When CdI2-type S$_{2}$Si is calculated with r2SCANh, the calculated largest spacing between adjacent energy levels near the Fermi level is 2.359 eV and the calculated highest occupied to lowest unoccupied eigenvalue gap is 2.359 eV.